First-principles data

| formula | symmetry | functional | remark | enthalpy of formation [eV/atom] |
|---|---|---|---|---|
| LaZrCu | Cmcm | r2SCAN+SOC | doubtful: it includes the strain energy of another functional's geometry | -0.04 |
| Lu2Cu2In | P4/mbm | DFT-PBEsol | - | -0.39 |
| Ni5AsTe2 | I4/mmm | rVV10 | - | -0.12 |
| Ta4Pt4Si3Ge | Pm | DFT-PBEsol | - | -0.70 |
| Ga13N2 | R-3m | DFT-r2SCAN | - | 0.03 |
| PtPd3Te5Se3 | P1 | r2SCAN+D3(BJ) | - | -0.36 |
| Ni6Sn4InBi | Amm2 | SevenNet-l3i5 (machine-learned potential) | - | -0.17 |
| Cs2Mg2Zn6AsP5 | Fmm2 | DFT-HSE06 | doubtful: it includes the strain energy of another functional's geometry | -0.48 |